r²SCAN shifted to the HSE06 gap gives La3CoSiS7 (space group P63) a n_∞ of 2.51, an ε_∞ of 6.31, an optical constant n at 589 nm of 2.67, an optical birefringence (λ → ∞) of 0.026, a 589 nm birefringence of 0.035 and an energy at which direct absorption first reaches 1 per micrometre of 2.58 eV.
r2SCAN predicts that silver zinc tin sulfide (space group I-4) has a density of states effective mass for electrons of 0.16 m₀, an electron effective density of states (Nc) at room temperature of 1.7e+18 per cm³, an E_CB2 − E_CB1 of 1.92 eV, a hole eff. mass of 0.80 m₀, an effective hole mass for density of states calculations of 0.89 m₀ and an effective density of states in the valence band at room temperature of 2.1e+19 per cm³.
r2SCAN gives Na2LaBiO4 (space group P2/m) a minimum Bi–O interatomic distance of 2.40 Å, a minimum La–O interatomic distance of 2.42 Å and a minimum Na–O interatomic distance of 2.54 Å.
r2SCAN predicts that FePdPtAg (space group P4mm) has a magnitude of the Fe spin magnetic moment with spin-orbit coupling of 3.42 μ_B, a magnitude of the Pd spin magnetic moment with spin-orbit coupling of 0.29 μ_B, a magnitude of the Pt spin magnetic moment with spin-orbit coupling of 0.35 μ_B and a net spin moment with SOC of 3.95 μB per formula unit.
r2SCAN predicts that Al2AsP (space group P-4m2) has an ab-plane hole mass of 0.53 m₀ and a hole effective mass along the c axis of 0.59 m₀.
r2SCAN predicts that FeAlGe (space group I4mm) (remark: metallic, and in good metals electrons carry most of the heat) has a ratio of bulk modulus to shear modulus of 1.59, a speed of sound (longitudinal) of 6.12 km/s, a transverse speed of sound of 3.58 km/s, an average sound velocity of 3.97 km/s, a Debye temperature θ_D of 501 K and a theoretical minimum κ_L of 1.3 W/m·K.
As measured, TiNiGe (NiTiSi type, Pnma) has a density of 7.11 g/cm³ (293 K, X-ray density, X-ray diffraction). r2SCAN gives half-Heusler TiNiGe (space group F-43m) a modulus of elasticity in shear of 94.1 GPa, an E of 236 GPa, a transverse contraction ratio of 0.25, a D_calc of 6.71 g/cm³, a hydrostatic bulk modulus of 160 GPa and a universal anisotropy index A^U of 0.07.
r2SCAN predicts that Hf5Si3 (space group P63/mcm) has an imaginary part of the dielectric constant due to interband transitions at 0.5 eV of 48, an imaginary part of the dielectric constant due to interband transitions at 0.75 eV of 37, an imaginary part of the dielectric constant due to interband transitions at 1 eV of 25, an imaginary part of the dielectric constant due to interband transitions at 1.25 eV of 22, an imaginary part of the dielectric constant due to interband transitions at 1.5 eV of 24 and an imaginary part of the dielectric constant due to interband transitions at 2 eV of 23.
r2SCAN predicts that LiEu2Ge3 (space group Pnnm) has an EFG V_zz (Li) of 0.01 ×10²¹ V/m².
r2SCAN predicts that Pr3Si2S8I (space group C2/c) (remark: 4f levels left out) has a band gap pressure coefficient of -7.5 meV/GPa, a computed hydrostatic deformation potential of the gap (dE_g/dlnV) of 0.38 eV and a hydrostatic bulk modulus of 51.0 GPa.
r2SCAN gives YAg2Zn2 (space group C2/m) a cell volume per atom of 18.7 Å3/atom.
r2SCAN gives Cu3Au2Zn4 (space group C2/m) a Fermi-level density of states of 0.27 per eV per atom.